crystal  system  method  remark  solute segregation energy, referenced to a substitutional site in bulk W (negative values favour segregation) [eV]
Ti at the bcc W Σ5 (210)[001] symmetric tilt GB  segregation site: most compressed W, boundary area per solute atom = 0.90 nm²  r2SCAN meta-GGA  this method missed its lab check  0.22